Simulation summary

interface of CdS with MgSe, (110) orientation, at the in-plane lattice constant of InP by HSE06+SOC -> electron barrier from the first layer into the second 1.216 eV, hole barrier from the first layer into the second 0.231 eV, calculated first layer's gap 2.087 eV, calculated second layer's gap 3.533 eV